First-principles data

Calculations on an isolated slab with 4 metal-atom layers built from bulk ferroelectric Pca21 ZrO<sub>2</sub> in the (110) orientation (without surface passivation, polar axis along [001]) with r2SCAN+rVV10 (remark: not checked against measurements) yield an interlayer separation Δz between cation planes 1 and 2 (plane 1 at the surface, two-face average) of 1.236 Å and an interlayer separation Δz between cation planes 2 and 3 (plane 1 at the surface, two-face average) of 2.379 Å. Calculations on a freestanding (110)-oriented cubic Fm-3m HfO<sub>2</sub> thin film with a thickness of 5 cation layers (clean surface, symmetry-constrained) with r2SCAN+rVV10 (remark: not checked against measurements; keeps its phase only while its symmetry is held) yield an interlayer separation Δz between cation planes 1 and 2 (plane 1 at the surface, two-face average) of 1.440 Å and an interlayer separation Δz between cation planes 2 and 3 (plane 1 at the surface, two-face average) of 1.917 Å. With r2SCAN+rVV10, we obtain for an unsupported 8-cation-layer Hf<sub>0.5</sub>Zr<sub>0.5</sub>O<sub>2</sub> (-101) slab cleaved from the monoclinic P21/c phase (clean slab, Hf planes alternating with Zr planes, in-plane lattice optimized, areas referred to the as-cut slab) (remark: not checked against measurements) an interlayer separation Δz between cation planes 1 and 2 (plane 1 at the surface, two-face average) of 1.713 Å, an interlayer separation Δz between cation planes 2 and 3 (plane 1 at the surface, two-face average) of 1.867 Å, an interlayer separation Δz between cation planes 3 and 4 (plane 1 at the surface, two-face average) of 2.000 Å and an interlayer separation Δz between cation planes 4 and 5 (plane 1 at the surface, two-face average) of 1.892 Å.